First-principles data

| formula | case | theory | remark | result |
|---|---|---|---|---|
| Cl atom transfer from adsorbed SiCl2F2 to the Si-terminated Mo5Si3(110) surface, leaving SiClF2* | - | harmonic transition-state theory on RPBE//rev-vdW-DF2 | - | log10(k_rev/s⁻¹) at 300 °C, per site at unit coverages -1.2; log10 of the reactive sticking coefficient at 300 °C -12.8 |
| surface reaction CH3OH_ads → CH2OH_ads + H_ads on Mo(110) with 4.5 × 10¹⁴ cm⁻² of preadsorbed N(CH3)2 | in-plane cell area 1.12 nm² | harmonic transition-state theory on RPBE//rev-vdW-DF2 | the layer rearranges into a higher form than its reference, and a lower one may exist | log10(k_rev/s⁻¹) at 300 °C, per site at unit coverages 8.8; log10 of the unblocked reaction probability per gas-surface encounter at 300 °C (no blocking by the layer) -13.5 |
| Langmuir–Hinshelwood step Al(CH3)3Cl* + Rh(PF3)2* → Rh(CH3)(PF3)2* + Al(CH3)2Cl* on Rh(100) | - | harmonic transition-state theory on rev-vdW-DF2 | this method missed its lab check on barriers; a bond is so stretched that an adsorbate may be little more than its pieces; only an estimate, as no saddle converged | log10(k_rev/s⁻¹) at 300 °C, per site at unit coverages -2.3 |